Q: What does r2SCAN give for MgRuO4 (space group Cmcm, No. 63)?
A: The G is 35 GPa and the modulus of elasticity is 87 GPa.

Q: What does r2SCAN+rVV10 give for Cu3Ta14S24 (space group P1) (remark: with most of the surface rearranged)?
A: The Wulff shape elongation is 1.03, the ECS flatness is 1.81, the area fraction of the dominant facet family in the Wulff shape is 38 %, the mean surface energy of the equilibrium morphology is 1.178 J m-2, the energy of formation for a particle 5 nanometres in size is -1.005 eV per atom and the equilibrium morphology sphericity is 0.88.

Task: estimate the r2SCAN+rVV10 result for In31RuTe16Se32 (space group Cm, No. 8).
Answer: bulk modulus B_0 18 GPa

Q: What does r2SCAN give for Ir at infinite dilution in MnP-type nickel monosilicide?
A: The enthalpy of dissolution per Ir atom is -1.41 eV, the Ir solution enthalpy at saturation is 0.09 eV and the volume change per Ir solute atom is 5.5 Å^3.

Q: What does r2SCAN give for the (010) surface of Mg2Cu (space group Fddd)?
A: The surface energy γ is 1.11 J m-2.

Task: estimate the r2SCAN+U result for Li16Mn7ZrTe8O48 (space group R3).
Answer: E_form -1.82 eV per atom

Task: estimate the r2SCAN result for the (121) Zn8GaSi7Sb16 surface (space group I-4, No. 82).
Answer: surface energy γ 0.71 J m-2

Q: What does DD-RSH-CAM with spin-orbit coupling give for CuPt-ordered InGaP2 (space group R3m)?
A: The theoretical energy by which the lowest direct gap exceeds the band gap with the DD-RSH-CAM functional is 0.00 eV.

Q: What does r2SCAN give for Pb2WO5 (space group C2/m, No. 12)?
A: The ion-clamped dielectric constant (r²SCAN) is 4.20.

Q: What does G₀W₀@r2SCAN give for K2Ni2TeO6 (space group C2/m, No. 12) (start: r²SCAN)?
A: The r2SCAN+G0W0 band gap is 4.04 eV, the minimum spin-conserving direct band gap (r2SCAN+G0W0) is 4.05 eV, the CBM exchange splitting ΔE_ex (G₀W₀/r²SCAN) is 0.00 eV and the VBM spin splitting from G0W0 with an r2SCAN starting point is 0.00 eV.

Q: What does r2SCAN give for 2H-cuprous aluminate (space group P6_3/mmc, No. 194)?
A: The DOS effective mass of electrons m_de is 0.87 m₀, the m*_DOS,h is 25.56 m₀, the minimum energy separation to the next conduction band for states near the CBM is 1.29 eV, the effective electron mass m_n* in the direction of lowest mass is 0.40 m₀, the heaviest principal electron mass is 1.35 m₀ and the absolute CBM offset between spin channels is 0.00 eV.

Task: estimate the r2SCAN result for Lu4InN3 (space group P6_3/mmc, No. 194).
Answer: bulk modulus B_0 133 GPa

Q: What does r2SCAN give for Pt5TlAs (space group P4/mmm)?
A: The total magnetic moment per atom is 0.00 Bohr magnetons per atom.

Q: What does r2SCAN give for ZrTi2N (space group Cmmm, No. 65)?
A: The volumetric mass density is 5.51 g/cc, the formation energy with respect to competing phases is -13 meV atom⁻¹, the cohesive energy is 6.06 eV per atom and the electronic density of states at the Fermi level N(E_F) is 0.37 per eV per atom.

Q: What does r2SCAN give for the (110) RuSi2 surface (space group Cmce, No. 64)?
A: The WF is 4.96 eV.

Task: estimate the r2SCAN+rVV10 result for Vac_Te^× in defect chalcopyrite zinc gallium telluride.
Answer: M_tot(with vacancy) − M_tot(pristine) 0.00 μ_B